With ωB97M-V//r²SCAN+rVV10, we obtain for the reaction O-H* + O-Ti(OiPr)3* → (O)2Ti(OiPr)2* + iPrOH (later ligand exchange; following O-H* + Ti(OiPr)4 → O-Ti(OiPr)3* + iPrOH; the grafted Ti is bonded to two O and one OH of the surface) on OH-terminated amorphous Ta₂O₅ (4.7 OH/nm²) (1.27 nm² cell) (remark: not checked against measurements; one patch of a glass that a learned potential made) a desorption energy of the gaseous product of 1.88 eV. Calculations on the Nb–H complex (Nb_Zr–Hᵢ) in monoclinic O₂Zr (P2₁/c) (charge +1, spin 1/2, about C1 symmetry, nucleus: Nb with 7 O at 2.05 to 2.21 Å and 1 H at 2.34 Å, part of the defect and with the most spin) with PBEsol on HSE06 geometries (remark: not checked against measurements) yield a C_Q(⁹³Nb) of -72.0 MHz. With r²SCAN, we obtain for an In atom (bonded to 4 O; 3.64 Å from the defect) at an O vacancy (charge 0; the missing O was bonded to 2 In and 2 Zn; nearest metals In at 1.6 Å, In at 1.8 Å, Zn at 2.3 Å, Zn at 2.5 Å and Zn at 3.2 Å) in amorphous In-Ga-Zn oxide (In:Ga:Zn = 3:1:1) (remark: such values missed their lab check, which had only other elements; a learned potential made the glass; includes a lasting rearrangement of the glass) a ¹¹⁵In NQCC (C_Q) of -260 MHz and an EFG tensor asymmetry of 0.16. Calculations on a Zn atom (bonded to 4 O at 1.97 to 2.08 Å) in amorphous Ga-Zn-O with Ga:Zn = 1:1 (defect-free, quenched sample 7) with r²SCAN (remark: such values missed their lab check; a learned potential made the glass) yield a ⁶⁷Zn quadrupole coupling constant (C_Q) of 25.7 MHz and an EFG tensor asymmetry of 0.60. Calculations on clean anatase TiO₂(101) with adsorbed CF (coverage 0.86 per nm², intact) with rev-vdW-DF2//r²SCAN+rVV10 (remark: not checked against measurements; a self-trapped state could be lower; the gap nearly closes, so it's sensitive to the cell and method; at best metastable, as a reacted form is lower in r2SCAN+rVV10; a bond of the surface opens) yield an adsorption energy, defined as E(adsorbate/surface) − E(surface) − E(free adsorbate) of -3.12 eV. With r²SCAN on HSE06 geometries, we obtain for the Zr–Zr complex (Zr_Al–Zr_Al) in α-Al₂O₃ (charge +1, spin 1/2, about D3 symmetry, nucleus: Zr with 6 O at 2.02 to 2.16 Å, part of the defect and with the most spin, mean of 2 alike) (remark: hardly checked against measurements for such a metal; much of the isotropic part may be the PAW potential's error; the isotropic part is numerically unsure by about 3 MHz; the orbital term is left out, and may be large; the isotropic part lacks core polarization; in a test radical the isotropic part was over 25% off the all-electron value) an isotropic component of the ⁹¹Zr hyperfine tensor of 18.1 MHz. With r²SCAN+rVV10//rev-vdW-DF2, we obtain for H₂* → 2 H* on aluminum-terminated Al₃Ta(110) precovered with 8.6 chlorine atoms per square nanometre (1.4 nm² cell) (remark: the same calculation in rev-vdW-DF2 missed its lab check on clean surfaces' barriers; the surface itself rearranges; the layer has a lower arrangement that the search missed; may include a further rebuilding of the surface; the saddle is mainly another motion than the bond's breaking) an activation energy from the adsorbed reactant of 0.75 eV. With PBEsol on HSE06 geometries, we obtain for the Ge–Hf complex (Ge_Si–Hf_Si) in alpha-quartz O₂Si (charge -1, spin 1/2, about C1 symmetry, nucleus: Hf with 5 O at 1.92 to 2.55 Å, part of the defect, 3.14 Å from the atom with the most spin) (remark: a lower, rearranged state exists; the isotropic part lacks core polarization) an isotropic hyperfine coupling constant of ¹⁷⁷Hf of 7.18 MHz and a dipolar ¹⁷⁷Hf hyperfine coupling constant T (A∥ = a_iso + 2T) of 0.31 MHz. With r²SCAN+rVV10, we obtain for Ca/Nb co-doped rocksalt GaN with 16.7% Ca and 8.33% Nb on the cation sites (stress-free, one quasi-random Ga36Ca8Nb4N48 cell) (remark: not checked against measurements) an a-axis lattice parameter of 4.440 angstrom. Calculations on gaseous Ru(chd) (name: (1,3-cyclohexadiene)ruthenium) with G0W0@ωB97X-D3(BJ)//ωB97X-D3(BJ) (remark: not checked against measurements) yield a vertical ionization energy from occupied level 1 (counted from the HOMO, degenerate levels as one) of 6.3 eV, a vertical ionization energy from occupied level 2 (counted from the HOMO, degenerate levels as one) of 7.0 eV, a vertical ionization energy from occupied level 3 (counted from the HOMO, degenerate levels as one) of 8.2 eV, a vertical ionization energy from occupied level 4 (counted from the HOMO, degenerate levels as one) of 8.9 eV, a vertical ionization energy from occupied level 5 (counted from the HOMO, degenerate levels as one) of 10.4 eV and a vertical ionization energy from occupied level 6 (counted from the HOMO, degenerate levels as one) of 11.5 eV. Calculations on a C atom (in C5H9O2; bonded to 3 H and C; one of 2 alike) of reacted acetylacetone (enol) (turned into C5H9O2 (with H from the slab, on Si)) on H–Si(111) (one Si–H bond per top-layer atom) (coverage 0.87 per nm²) with r²SCAN ΔSCF on r²SCAN+rVV10 geometries (remark: not checked against measurements; other products may be lower) yield a C 1s core-level shift relative to C bonded to 3 H and C in gas-phase Hacac, averaged over 2 such atoms of -1.68 eV, an initial-state part of the C 1s shift (relative to C bonded to 3 H and C in gaseous Hacac, a mean over 2 such atoms) of -0.24 eV and a final-state (screening) part of the C 1s shift (relative to C bonded to 3 H and C in gaseous Hacac, a mean over 2 such atoms) of -1.44 eV. With r²SCAN, we obtain for Cl migration by the vacancy mechanism in rutile GeO2 (P42/mnm) (path: the lowest for long-range travel, on O's site, paired with a vacancy of O, charge +1) (remark: a rival form or path lies close; it may have changed its form; not checked against measurements) an activation energy for migration under -2% biaxial strain in the (001) plane of 5.097 eV. Calculations on an O atom (bonded to 3 In and 1 Zn; 3.26 Å from the defect) at an O vacancy holding one H (charge +1; as H on metal; the missing O was bonded to 4 In; nearest metals In at 2.1 Å, In at 2.2 Å, In at 2.2 Å, In at 2.4 Å and In at 3.8 Å) in amorphous In-Zn-O with In:Zn = 5:1 with r²SCAN (remark: not checked against measurements; a learned potential made the glass; includes a lasting rearrangement of the glass; without the cell's charged background, about 0.2 eV higher per unit of positive charge; with the core hole its sign may differ) yield an initial-state chemical shift of the O 1s binding energy from its mean in the defect-free film of -0.02 eV and a defect-induced initial-state shift in the O 1s binding energy of the same atom of 0.07 eV. With HSE06 on r²SCAN geometries, we obtain for an O atom (bonded to 2 Ga and 1 Zn at 1.81 to 1.97 Å) in amorphous Ga-Zn-O with Ga:Zn = 2:1 (defect-free, quenched sample 5) (remark: such values missed their lab check; a learned potential made the glass) a ¹⁷O C_Q of 5.66 MHz. Calculations on Ge on Si's site near the interface of HfO2/SiO2 on Si(001) (0.7 Å into the amorphous SiO2 from interface 2, the first interface of SiO2 with HfO2, at a site bonded to 4 O, Fermi level at the VBM of Si, against Ge and Si) with HSE (remark: one site in one model; includes a wider rearrangement of the stack; not converged with the cell's size; not checked against measurements) yield an E_form(q = -1) of 4.40 eV and an E_form(q = -2) of 4.03 eV. With harmonic transition-state theory on rev-vdW-DF2, we obtain for the dissociation of adsorbed CH₂C(CH₂)NH₂ into adsorbed CH₂C(CH₂)NH and H on Ni/Si-terminated NiSi(010) (b < a < c setting) (remark: this method missed its lab check on barriers) a log₁₀ of the forward rate constant k_f (s⁻¹) at 200 °C of 5.6, a log₁₀ of the forward rate constant k_f (s⁻¹) at 300 °C of 6.9, a log₁₀ of the forward rate constant k_f (s⁻¹) at 400 °C of 7.7 and a 300 °C reverse rate constant per site at unit coverages, log10(k/s⁻¹) of 3.4. With HSE06-D3(BJ)//r²SCAN+rVV10, we obtain for the reaction O-H* + BCl3 → O-BCl2* + HCl (first ligand exchange) on monoclinic HfO₂(001) hydroxylated to 7.6 bridging OH/nm² (1.06 nm² cell) (remark: not checked against measurements) a reactant E_ad (negative for exothermic adsorption) of -2.18 eV, a reaction energy from separated reactants to separated products of -1.77 eV, a reaction energy ΔE_r before product desorption, referenced to the separated reactants of -2.30 eV and a desorption energy of the gas-phase product of 0.53 eV. Calculations on S on As's site next to a vacancy of Ga in zinc-blende GaAs (F-43m) (charge 0, spin 1, about Cs symmetry, nucleus: Ga with 4 As at 2.46 to 2.48 Å, 4.5 Å from the atom with the most spin, mean of 2 alike) with HSE (remark: the ground state is unsure; the isotropic part lacks core polarization) yield a gallium-69 hyperfine parameter along the principal axis of weakest coupling of 9.64 MHz, a gallium-69 hyperfine parameter along the principal axis of second-strongest coupling of 10.7 MHz and a largest-magnitude principal value of the ⁶⁹Ga hyperfine tensor of 25.3 MHz. Calculations on the aqueous cleavage of the Si-N bond of Si(NH2)(OH)2-NH2 (a cluster model of silicon nitride) by F⁻ with NH4⁺ (3 further explicit waters, etchant at 1 mol/L, its parts already together, associative path) with ωB97M-V/SMD//B3LYP-D4 (remark: this method missed its lab check) yield an E_elec(PC) rel. to isolated reactants of -120.4 kJ/mol. Calculations on Mo₃Si (Pm3̄n) (Cr3Si-type structure, in tension along [111], other stresses relaxed) with r²SCAN yield a transverse strain ε_⊥ orthogonal to [11̄0] and the load under an applied tensile strain of 1% of -0.3 %, a transverse strain ε_⊥ orthogonal to [11̄0] and the load under an applied tensile strain of 2.5% of -0.7 %, a transverse strain ε_⊥ orthogonal to [11̄0] and the load under an applied tensile strain of 5% of -1.4 %, a transverse strain ε_⊥ orthogonal to [11̄0] and the load under an applied tensile strain of 7.5% of -2.1 %, a transverse strain ε_⊥ orthogonal to [11̄0] and the load under an applied tensile strain of 10% of -2.7 % and a transverse strain ε_⊥ orthogonal to [11̄0] and the load under an applied tensile strain of 12.5% of -3.3 %. With r²SCAN on HSE06 geometries, we obtain for the Zn–Zr complex (Zn_Al–Zr_Al) in wurtzite AlN (charge -1, spin 1/2, about Cs symmetry, nucleus: N with 3 Al at 1.86 to 1.87 Å and 1 Zr at 2.26 Å, 2.26 Å from the atom with the most spin) (remark: in a test radical the isotropic part was over 25% off the all-electron value) a ¹⁴N Fermi contact hyperfine constant of -0.54 MHz and a ¹⁴N anisotropic hyperfine constant b (A∥ = a + 2b) of 1.36 MHz. Calculations on the etch step *TaCl2 + *Cl → TaCl3(g) (the Ta is an adatom, and takes Cl from the terrace) on Ta(110) with 0.8×10¹⁴ Cl/cm² on its terrace (1.23 nm² cell) with RPBE//r²SCAN+rVV10 (remark: not checked against measurements; a structure isn't fully relaxed; its electronic state is in doubt) yield a ΔE_rxn before desorption of the products of 0.56 eV and a product desorption energy of 3.23 eV. With harmonic transition-state theory on rev-vdW-DF2, we obtain for the reaction H2* → 2 H* on Ru(0001) precovered with 11.8 F per nm² (1.02 nm² cell) (remark: this method missed its lab check on clean surfaces' barriers) a log₁₀ of the forward rate constant k_f (s⁻¹) at 200 °C of 4.6, a log₁₀ of the forward rate constant k_f (s⁻¹) at 300 °C of 5.5, a log₁₀ of the forward rate constant k_f (s⁻¹) at 400 °C of 6.2, a 300 °C reverse rate constant per site at unit coverages, log10(k/s⁻¹) of 7.6 and a log10 of the reactive sticking coefficient at 300 °C, neglecting site blocking by the layer of -6.5. With r²SCAN-D4/SMD//B3LYP-D4, we obtain for the splitting of the Si–O linkage of Si(NH₂)₂(OH)-OSiH₃ (a molecular model of silicon oxynitride) by the H₂F₃⁻ anion in aqueous media (3 further explicit waters, etchant at 1 mol/L, associative path) (remark: this method missed its lab check; the change with temperature is unreliable; probably overstates the barrier, as another protonated group would leave first) a log10 of the Eyring rate constant per bond (s⁻¹) at 80 °C and 1 M etchant of -0.3.